Task: estimate the DFT-HSE06 result for B at the Ge position (B_Ge) in GeSi3 [P-4m2] (ordered alloy) (remark: this method missed its lab check).
Answer: most positive stable charge 0.00 e and lowest charge state that is stable -1 e

Task: estimate the r²SCAN with HSE06 band edges result for Ga on Si's site in HfSiO4 [I41/amd] (remark: a further charge may be stable; this method missed its lab check).
Answer: most positive stable charge 0.00 e

Task: estimate the DD-RSH-CAM result for I on Te's site in trigonal Te [P3121] (remark: this method missed its lab check).
Answer: most positive stable charge 1 e and lowest charge state that is stable 0.00 e

Q: What does DD-RSH-CAM give for Zn at an interstitial site (Zn_i) in gamma-InSe (remark: a further charge may be stable; a lower state may be missing; this method missed its lab check)?
A: The most positive stable charge is 2 e and the lowest charge state that is stable is 0.00 e.

Task: estimate the r²SCAN with HSE06 band edges result for interstitial Si in wurtzite AlN [P63mc] (remark: a lower state may be missing; the guest may have taken a host atom's site).
Answer: most positive stable charge 4 e

Task: estimate the r²SCAN with HSE06 band edges result for C at the P position (C_P) in c-BP (remark: this method missed its lab check).
Answer: most positive stable charge 0.00 e and lowest charge state that is stable -1 e

Task: estimate the DD-RSH-CAM result for S on O's site in monoclinic ZrO2 [P21/c] (on the 4e site with 3 Zr + 1 O neighbours at a mean 2.21 Å) (remark: a further charge may be stable).
Answer: most positive stable charge 6 e and lowest charge state that is stable -2 e

Task: estimate the DFT-HSE06 result for Ta at the Be position (Ta_Be) in wurtzite BeO.
Answer: most positive stable charge 3 e and lowest charge state that is stable -4 e

Q: What does DD-RSH-CAM give for Cr at an interstitial site (Cr_i) in B4C [Cm] (remark: a lower state may be missing; a charge may not be stable; a further charge may be stable; this method missed its lab check)?
A: The most positive stable charge is 3 e and the lowest charge state that is stable is -3 e.

Task: estimate the r²SCAN with HSE06 band edges result for Zn at the Y position (Zn_Y) in YAl3N4 [Cm] (ordered alloy) (remark: a further charge may be stable; this method missed its lab check).
Answer: most positive stable charge 1 e and lowest charge state that is stable -1 e

Task: estimate the DD-RSH-CAM result for Ru at the In position (Ru_In) in InSb-I (remark: this method missed its lab check).
Answer: most positive stable charge 1 e and lowest charge state that is stable 0.00 e

Task: estimate the r²SCAN with HSE06 band edges result for La on Y's site in cubic Y2O3 [Ia-3] (on the 8a site with 6 O neighbours at a mean 2.28 Å).
Answer: most positive stable charge 0.00 e